First-principles data

Compound & Space group & System & Method & N(E) within ~0.2 eV of EF [states/eV per atom] \\
\hline
BaCaCu & P4/nmm, #129 & with the lattice vectors of BaCaZn & r²SCAN+SOC & 0.952 \\